Ga2S2Te (Cc, No. 9), ε_[100] = +1.5%, uniaxial
functional: LDA
cell volume per atom: 24 Å3/atom